monoclinic zirconium oxide, Mg_Zr center by r²SCAN → closest magnesium–oxygen distance, charge state 0 2.05 Å, off-centre displacement of the Mg atom at charge 0 0.24 Å
YAG (Y3Al5O12) (Ia-3d), Mg on Y's site by HSE06 → closest magnesium–oxygen distance, charge state +3 1.98 Å, off-centre displacement of the Mg atom at charge +3 0.64 Å, closest magnesium–oxygen distance, charge state +1 2.16 Å, off-centre displacement of the Mg atom at charge +1 0.40 Å, closest magnesium–oxygen distance, charge state 0 2.12 Å, off-centre displacement of the Mg atom at charge 0 0.45 Å
o-hafnium dioxide (Pca21, no. 29), Mg_Hf center by r²SCAN → closest magnesium–oxygen distance, charge state 0 1.97 Å, off-centre displacement of the Mg atom at charge 0 0.30 Å
ordered Hf0.5Zr0.5O2 (Cmmm, no. 65), Mg_i center by HSE06 (remark: this charge state isn't settled) → closest magnesium–oxygen distance, charge state +2 1.91 Å, closest magnesium–oxygen distance, charge state -1 1.89 Å
wurtzite beryllia (P63mc, no. 186), Mg_i center by r²SCAN (remark: the guest may have taken a host atom's site; this charge state isn't settled) → closest magnesium–oxygen distance, charge state -1 1.88 Å, closest magnesium–oxygen distance, charge state -2 1.88 Å
B-niobia, Mg_i center by r²SCAN → closest magnesium–oxygen distance, charge state +2 1.94 Å, closest magnesium–oxygen distance, charge state +1 1.93 Å
alpha-stannous oxide, Mg_i center by DD-RSH-CAM → closest magnesium–oxygen distance, charge state +2 1.96 Å, closest magnesium–oxygen distance, charge state +1 1.98 Å, closest magnesium–oxygen distance, charge state 0 1.99 Å
C-type dysprosium(III) oxide, Mg_Dy center, Wyckoff 8a site, 6-fold coordinated by O, mean neighbour distance 2.28 Å by HSE06 → closest magnesium–oxygen distance, charge state -1 2.21 Å, off-centre displacement of the Mg atom at charge -1 0.02 Å
corundum (aluminium oxide), Mg_Al center by DD-RSH-CAM → closest magnesium–oxygen distance, charge state -1 1.95 Å, off-centre displacement of the Mg atom at charge -1 0.07 Å
tetragonal barium titanium oxide, Mg_Ti center by HSE06 (remark: the perfect host is probably unstable at 0 K) → closest magnesium–oxygen distance, charge state +1 1.92 Å, off-centre displacement of the Mg atom at charge +1 0.53 Å, closest magnesium–oxygen distance, charge state -2 2.09 Å, off-centre displacement of the Mg atom at charge -2 0.07 Å
cubic yttrium(III) oxide (Ia-3, no. 206), Mg_Y center, Wyckoff 24d, CN = 6 (O), d_avg = 2.28 Å by DD-RSH-CAM → closest magnesium–oxygen distance, charge state 0 2.02 Å, off-centre displacement of the Mg atom at charge 0 0.23 Å, closest magnesium–oxygen distance, charge state -1 2.18 Å, off-centre displacement of the Mg atom at charge -1 0.03 Å
α-quartz GeO2 (P3121), interstitial Mg by r²SCAN → closest magnesium–oxygen distance, charge state +2 2.02 Å, closest magnesium–oxygen distance, charge state 0 1.85 Å
alpha-gallia (R-3c, no. 167), Mg_i center by r²SCAN → closest magnesium–oxygen distance, charge state +2 2.00 Å
ceria (cerium(IV) oxide), Mg_Ce center by HSE06 (remark: this charge state isn't settled) → closest magnesium–oxygen distance, charge state +4 2.02 Å, off-centre displacement of the Mg atom at charge +4 0.64 Å, closest magnesium–oxygen distance, charge state +2 2.05 Å, off-centre displacement of the Mg atom at charge +2 0.70 Å, closest magnesium–oxygen distance, charge state +1 2.03 Å, off-centre displacement of the Mg atom at charge +1 0.63 Å
rhombohedral LN (R3c, no. 161), Mg_i center by r²SCAN → closest magnesium–oxygen distance, charge state +1 2.01 Å
bixbyite indium sesquioxide (Ia-3, no. 206), Mg_In center, Wyckoff 24d, CN = 6 (O), d_avg = 2.19 Å by DD-RSH-CAM (remark: this charge state isn't settled) → closest magnesium–oxygen distance, charge state -1 2.10 Å, off-centre displacement of the Mg atom at charge -1 0.01 Å
lead zirconium oxide (PbZrO3) (Pbam, no. 55), Mg_Pb center, 4g Wyckoff position, first coordination shell of 4 oxygen atoms at an average distance of 2.50 Å by HSE06 → closest magnesium–oxygen distance, charge state +2 2.00 Å, off-centre displacement of the Mg atom at charge +2 0.51 Å, closest magnesium–oxygen distance, charge state 0 1.99 Å, off-centre displacement of the Mg atom at charge 0 0.53 Å, closest magnesium–oxygen distance, charge state -2 2.03 Å, off-centre displacement of the Mg atom at charge -2 0.53 Å
tungstic oxide (WO3) (P21/c, no. 14), Mg_i center by DD-RSH-CAM → closest magnesium–oxygen distance, charge state +2 2.14 Å, closest magnesium–oxygen distance, charge state +1 2.13 Å